DFT results

Q: What does MS2 give for Y2Re4SiGeC2 (Amm2) (remark: doubtful: it includes the strain energy of another functional's geometry)?
A: The energy of mixing from YRe2SiC and YRe2GeC in the Cmcm structure is -0.428 meV/atom.